Computed values

Pd7PtIn2Al2 (Pmm2)
functional: r²SCAN+rVV10
E_f: -0.70 eV per atom

Co₅Si₃ (P6₃/mcm, #193)
functional: DFT (r2SCAN)
net magnetic moment μ: 0.59 μB/atom